First-principles data

formula & space group & system & functional & mean distance to the nearest neighbour [Å] & mean distance from the Ge site to its 4 nearest neighbours [Å] \\
\hline
monoclinic In$_{2}$ZnGeN$_{4}$ & Pm & lattice parameters set to In$_{2}$ZnSnN$_{4}$ values & r²SCAN & 1.997 & 1.966 \\